Calculated properties

beta-CoH$_2$O$_2$ / r²SCAN+rVV10+SOC / N(E) within ~0.2 eV of E$_F$ 0.975 states/eV per atom / maximum site-projected spin moment 2.703 μ_B / largest orbital moment magnitude on any atom 0.460 μ_B
CoSc$_5$ (100) (C2/m, #12), thickness t = 20.3 Å / HSEsol / N(E) within ~0.2 eV of E$_F$ 0.882 states/eV per atom
Zr2Ta2MoC5 (Imm2), (010) surface, 6.8 Å film / DFT (PBEsol) / N(E) within ~0.2 eV of E$_F$ 0.348 states/eV per atom
CoMn$_2$Zn, (110)-oriented film, ~8 Å thick, outermost Zn replaced by Mg / HSE12s / N(E) within ~0.2 eV of E$_F$ 0.274 states/eV per atom / spin polarization near E$_F$ -5.25 % / maximum site-projected spin moment 4.273 μ_B
Pd$_6$SiSn$_2$, (10-10)-oriented film, approximately 12 Å thick, indexed in the unit cell of the ordered structure / r2SCAN meta-GGA / N(E) within ~0.2 eV of E$_F$ 0.305 states/eV per atom
FeScSi (100) (I4/mmm, #139), thickness t = 5.8 Å / HISS / N(E) within ~0.2 eV of E$_F$ 0.268 states/eV per atom / spin polarization near E$_F$ 12.13 % / maximum site-projected spin moment 2.570 μ_B
Au$_2$PdSn$_6$, (100)-oriented film, ~10 Å thick, indexed on the ordered crystal's axes, outermost Sn replaced by In / DFT-LDA / N(E) within ~0.2 eV of E$_F$ 0.391 states/eV per atom
CaInNSr (001) (Cmcm, #63), thickness t = 4.9 Å / DFT-LDA (remark: doubtful) / N(E) within ~0.2 eV of E$_F$ 0.400 states/eV per atom
Mo$_5$NbW$_4$ (P4/mmm, #123) / mTASK / N(E) within ~0.2 eV of E$_F$ 0.512 states/eV per atom
Se$_4$SnTi (C2/m, #12), 2D sheet, 1-layer / rVV10 / N(E) within ~0.2 eV of E$_F$ 0.238 states/eV per atom
CoNi$_2$Si$_4$V$_2$ (100) (I4mm, #107), thickness t = 5.7 Å / r2SCAN meta-GGA / N(E) within ~0.2 eV of E$_F$ 0.524 states/eV per atom
LaRh4Sn6 (I-42m), (001) surface, 4.8 Å film / BLYP / N(E) within ~0.2 eV of E$_F$ 0.448 states/eV per atom